HSE06 on r2SCAN+rVV10 geometries gives layered hexagonal (held flat) AlN with In on 12.5% of the cation sites and Y on 12.5% of the cation sites (stress-free, one quasi-random Al36In6Y6N48 cell) (remark: this method missed its lab check) a calculated band gap (counting any defect levels) of 3.1 eV. r2SCAN on r2SCAN+rVV10 geometries gives an O atom (bonded to C, and to Hf of the surface; accepting an H bond from O) of intact adsorbed hexafluoroacetylacetone (enol) on OH-terminated m-HfO2(001) (7.6 bridging OH nm⁻²) (surface coverage 0.95 nm⁻²) (remark: at best metastable, as a reacted form is lower) a Bader charge of O (ground state) of -1.26 e, a Bader charge of O (with the core hole, counting its charge) of -0.74 e and an adsorbate's gain of Bader electrons with the core hole (which overstates the charge transfer) of 0.20. r2SCAN on r2SCAN+rVV10 geometries gives intact adsorbed N2H4 on clean GaAs(110) (surface coverage 0.74 nm⁻²) a shift of the vacuum level by the adsorbate (relative to the adsorbate-free surface) of -0.43 eV. r2SCAN+rVV10 predicts that HCOOH adsorbed on bare In0.5Ga0.5As(110) (coverage 0.69 per nm², intact) (remark: the alloy is an ordered stand-in) has a shortest bond from adsorbate O to surface Ga of 2.07 Å, a largest change in C-O bond length on adsorption of -0.044 Å, a largest change in O-H bond length on adsorption of 0.031 Å and a largest change in C-H bond length on adsorption of -0.004 Å. PBEsol predicts that the band of the rock of CH3 bonded to C (4 modes per cell) at the reacting site after the step Ru(dmbd)(CO)3 → Ru(dmbd)(CO)2* + CO* (dmbd = 2,3-dimethylbutadiene) on clean Mo(110) surface (A_cell = 1.1 nm²) (remark: such values missed their lab check in r2SCAN+rVV10; the product may have lower forms) has a harmonic wavenumber (intensity-weighted mean) of 985 cm-1. r2SCAN gives a Zn atom (bonded to 4 O; 2.41 Å from the defect) at interstitial H (charge -1; as a hydroxyl; nearest metals Zn at 2.4 Å, Zn at 2.4 Å, Zn at 2.4 Å, Ga at 2.6 Å and In at 2.7 Å) in amorphous indium gallium zinc oxide with an atomic ratio of In:Ga:Zn = 5:1:6 (remark: not checked against measurements; a learned potential made the glass; it may ionize in a larger cell; metals trap two of the electrons, and in HSE06 such forms are almost never as stable as charge +1; includes a lasting rearrangement of the glass; without the cell's charged background, about 0.2 eV higher per unit of positive charge; with the core hole its sign may differ) an initial-state Zn 1s binding-energy shift (relative to its element's mean in the defect-free film) of 0.17 eV and an initial-state Zn 1s binding-energy shift (relative to the same atom without the defect) of 0.26 eV. r2SCAN predicts that an O atom (bonded to 3 In; to 3 In and 1 Zn without the defect; 1.53 Å from the defect) at interstitial H (charge +1; as a hydroxyl; nearest metals Zn at 2.5 Å, Zn at 2.5 Å, In at 2.7 Å, In at 2.7 Å and In at 2.8 Å) in amorphous In-Zn mixed oxide with a molar In-to-Zn ratio of 5:1 (remark: such values missed their lab check; a learned potential made the glass) has a quadrupole coupling C_Q of ¹⁷O of 2.55 MHz and a field-gradient asymmetry η of 0.80. rev-vdW-DF2 predicts that an ordered monolayer of the alkyne C20H38 (R-C≡CH → RCC* + ½ H2, R = octadecyl) on bare TiN(100) (4.48 molecules per nm², 2 per cell) has a number of gauche bonds in the tails of 0 per cell, a mean number of bonds to the surface of 1 per molecule and a mean bond length from the molecule's C to the surface's Ti of 2.07 Å.